Simulation summary

Formula; Symmetry; experiment; Functional; Result
MgSe; Cmc21; MgSe (phase not stated): density 4.21 g/cm³, cohesive energy 662 kJ/mol (heats of formation); r2SCAN; "density 3.54 g/cm³; energy above competing phases 69 meV/atom; cohesive energy 3.52 eV/atom"
Ho₃Ga₅(112) surface; Cmcm, #63; -; r2SCAN; surface energy 1.30 J/m²